[HSE06 on r2SCAN geometries] a-InGaZnO₄ obtained at a quenching rate of 270 K ps⁻¹, O atom (bonded to 2 In and 1 Zn; to 2 In and 2 Zn without the defect; 3.03 Å from the defect) at an O vacancy holding one H (charge -1; as H on metal; the missing O was bonded to 1 In, 1 Ga and 2 Zn; nearest metals Zn at 1.8 Å, In at 2.0 Å, Ga at 2.2 Å, Zn at 2.3 Å and In at 3.4 Å) (remark: such values missed their lab check; a learned potential made the glass; it may ionize in a larger cell; metals trap two of the electrons, and in HSE06 such forms are almost never as stable as charge +1; includes a lasting rearrangement of the glass): ¹⁷O quadrupole coupling constant (C_Q) = 4.37 MHz
[optB88-vdW//rev-vdW-DF2] SiN(C(CH₃)(NCH₃))(CH₃)* → Me-amd* + Si* on Rh(111), Me-amd: N,N'-dimethylacetamidinate (remark: the same calculation in rev-vdW-DF2 missed its lab check): activation energy from the adsorbed reactant = 0.30 eV
[r²SCAN] InAs (F-43m, No. 216), Frank partial of vacancy type, b = 1/3⟨111⟩, line direction ⟨110⟩, stacking fault on (111), lowest-energy core structure found, dislocation dipole array with core separation 16 Å (remark: not checked against measurements): lowest Voronoi volume change per atom with respect to the bulk, As core = -6.8 %, max. ΔV/V_bulk of the atomic Voronoi cells at the As core = 10.1 %
[PBEsol on HSE06 geometries] m-HfO₂, Ni_{Hf}, charge -2, spin 1, about C1 symmetry, nucleus: Ni with 4 O at 1.97 to 2.20 Å, part of the defect and with the most spin (remark: transition-metal guests' couplings missed their lab check; the orbital term is left out, and may be large): b(⁶¹Ni) (A∥ = a_iso + 2b) = 4.41 MHz